* amorphous ternary oxide containing indium and zinc in a mole ratio of 1 to 2, Zn atom (neighbours O at 1.93, 1.95 and 1.98 Å; H at 1.87 Å; nearest metal Zn at 2.91 Å; 1.87 Å from the defect) at interstitial H (charge -1; as H on metal; nearest metals Zn at 1.9 Å, In at 1.9 Å, Zn at 1.9 Å, Zn at 3.2 Å and Zn at 3.2 Å): HSE06 ΔSCF on r2SCAN geometries (remark: not checked against measurements; a learned potential made the glass; usually not the lowest form at this charge; includes a lasting rearrangement of the glass; without the cell's charged background, about 0.2 eV higher per unit of positive charge) Zn 2p core-level binding energy shift relative to the Zn average in the defect-free film 0.22 eV
* amorphous phase of In-Ga-Zn-O with 1:3:2 cation stoichiometry, Zn atom (neighbours O at 1.97, 2.02 and 2.12 Å; H at 1.61 Å; nearest metal Ga at 2.86 Å; 1.61 Å from the defect) at an O vacancy holding two H (charge 0; as two H on metals; the missing O was bonded to 1 Ga and 3 Zn; nearest metals Zn at 1.7 Å, Zn at 2.0 Å, Ga at 2.3 Å, Zn at 2.9 Å and Ga at 3.2 Å): LAK ΔSCF on r2SCAN geometries (remark: not checked against measurements; a learned potential made the glass) Zn 2p core-level binding energy shift relative to the Zn average in the defect-free film 0.68 eV
* amorphous ternary oxide containing gallium and zinc in a mole ratio of 1 to 1, nearest metal to an H on metal at interstitial H (charge -1): LAK ΔSCF on r2SCAN geometries (remark: not checked against measurements; a learned potential made the glass; without the cell's charged background, about 0.2 eV higher per unit of positive charge; some sites aren't minima in HSE06; some sites include a lasting rearrangement of the glass; most sites probably have a lower form) average Zn 2p chemical shift at 25 zinc sites from the mean zinc binding energy in the defect-free film -0.07 eV, Zn 2p CLS (min. of 25 Zn sites, site BE minus average Zn BE in the defect-free film) -0.57 eV, Zn 2p chemical shift with respect to the average Zn 2p binding energy in the defect-free film, highest of 25 sites where that atom is zinc 0.56 eV, average Zn 2p BE shift for the 17 sites with 3 O and 1 H nearest neighbors (vs. the Zn mean in the defect-free film) 0.03 eV, average Zn 2p BE shift for the 8 sites with 4 O and 1 H nearest neighbors (vs. the Zn mean in the defect-free film) -0.27 eV